{"formula": "Hf2SeS3", "sg": "P-3m1, no. 164", "xc": "r2SCAN+rVV10", "mean Bader basin volume V_Bader of Hf [Å3]": 12.3, "mean Bader basin volume V_Bader of Se [Å3]": 30.9, "mean Bader basin volume V_Bader of S [Å3]": 27.9}
{"formula": "MnAlTeO6", "sg": "C2/c", "xc": "r2SCAN+U", "mean Bader basin volume V_Bader of Mn [Å3]": 8.4, "mean Bader basin volume V_Bader of Al [Å3]": 3.1, "mean Bader basin volume V_Bader of Te [Å3]": 8.3, "mean Bader basin volume V_Bader of O [Å3]": 12.2}
{"formula": "LaCe2PbSn6", "sg": "Cmmm", "xc": "DFT-r2SCAN", "mean Bader basin volume V_Bader of La [Å3]": 22.8, "mean Bader basin volume V_Bader of Ce [Å3]": 23.3, "mean Bader basin volume V_Bader of Pb [Å3]": 28.7, "mean Bader basin volume V_Bader of Sn [Å3]": 30.9}
{"formula": "Rb2Cu2ThSe4", "sg": "C2/m", "xc": "r2SCAN+rVV10", "mean Bader basin volume V_Bader of Rb [Å3]": 27.7, "mean Bader basin volume V_Bader of Cu [Å3]": 14.7, "mean Bader basin volume V_Bader of Th [Å3]": 21.4, "mean Bader basin volume V_Bader of Se [Å3]": 33.3}
{"formula": "NaAuN4O12", "sg": "P21/c, no. 14", "xc": "DFT-r2SCAN", "mean Bader basin volume V_Bader of Na [Å3]": 9.5, "mean Bader basin volume V_Bader of Au [Å3]": 18.3, "mean Bader basin volume V_Bader of N [Å3]": 5.8, "mean Bader basin volume V_Bader of O [Å3]": 15.3}
{"formula": "AlIr3Sc4", "sg": "P4/mmm, no. 123", "xc": "DFT-r2SCAN", "mean Bader basin volume V_Bader of Sc [Å3]": 10.0, "mean Bader basin volume V_Bader of Ir [Å3]": 26.3, "mean Bader basin volume V_Bader of Al [Å3]": 18.1}
{"formula": "RaLaAgTe3", "sg": "Cmcm", "xc": "r2SCAN+rVV10", "mean Bader basin volume V_Bader of Ag [Å3]": 23.2, "mean Bader basin volume V_Bader of Ra [Å3]": 32.9, "mean Bader basin volume V_Bader of La [Å3]": 23.1, "mean Bader basin volume V_Bader of Te [Å3]": 44.0}
{"formula": "ZnSbF6", "sg": "R-3, no. 148", "xc": "DFT-r2SCAN", "mean Bader basin volume V_Bader of Zn [Å3]": 8.6, "mean Bader basin volume V_Bader of Sb [Å3]": 11.4, "mean Bader basin volume V_Bader of F [Å3]": 15.6}